Computed values

compound	space group	system	theory	remark	result
tetragonal ordered Ge0.5Si0.5O2(100) slab	P-421m, No. 113	6.5 Å thick	PBE	-	VBM depth below vacuum 8.4 eV
L21 InMnNi2(110) slab	-	4.3 Å thick	PBE	-	density of states within about 0.2 eV of the Fermi energy 0.700 states/eV per atom; spin polarization ratio near the Fermi energy -13.94 %; maximum spin magnetic moment on a single atom 3.619 μB
tetragonal Co6TiMgC2	P4/mmm, No. 123	neutral vacancy on the carbon sublattice (V_C), 40-atom supercell	PBEsol	-	density of states within about 0.4 eV of the Fermi energy 0.650 states/eV per atom; spin polarization ratio near the Fermi energy -14.18 %; net spin magnetic moment per cell 3.897 μB; maximum spin magnetic moment on a single atom 0.474 μB
V5B2Si	Fmmm	Hf substituting for V (3-fold site), 1 in 20	r2SCAN+SOC	doubtful: it includes the strain energy of another functional's geometry	substitution energy E_sub 1.0 eV
monoclinic SiGe2C2	Cm, No. 8	-	PBE	-	calculated Eg 0.0 eV
tetragonal HfTi2CN2(110) slab	I4/mmm, No. 139	6.6 Å thick	PBE	-	⟨dNN⟩ 2.102 angstrom; film thickness t from the outermost nuclear positions 4.625 angstrom; separation of the closest pair of atoms 2.008 angstrom
B2 PdMn(110) slab	-	13.0 Å thick	PBEsol	not the ground state	vacuum work function 4.6 eV
orthorhombic Cd3SSeTe	Imm2, No. 44	-	PBE	-	E_form -0.5 eV per atom
WMo3S2Te6	P-6m2	Cl substituting for S, 1 in 6	PBEsol	doubtful: it includes the strain energy of another functional's geometry	substitution energy E_sub 0.7 eV
zinc blende BiGa(110) slab	F-43m, No. 216	11.2 Å thick	r²SCAN	-	VBM depth below vacuum 4.1 eV
PbFCl-type CaHBr	-	2D sheet, 3L	LDA	-	electron affinity (EA) 3.1 eV
trigonal NbTa2N3	P3, No. 143	niobium-site antimony (Sb_Nb) (3-fold site), 1 in every 6 substituted	r²SCAN	-	density of states within about 0.4 eV of the Fermi energy 0.120 states/eV per atom
tetragonal MgNaAs(101) slab	P4/nmm, No. 129	11.2 Å thick	HSE06@PBE	-	electron affinity (EA) 4.1 eV
CdZnTe2	P3m1	(11-20) surface, 9.0 Å film	PBE+D3(BJ)	-	VBM depth below vacuum 5.4 eV
tetragonal SnNi2Sc2(100) slab	P4/mbm, No. 127	3.6 Å thick	r²SCAN	doubtful: it includes the strain energy of another functional's geometry	surface energy γ 1.5 J/m2
tetragonal Zr2HfN3(110) slab	I4/mmm, No. 139	4.6 Å thick	PBE	-	surface energy γ 1.4 J/m2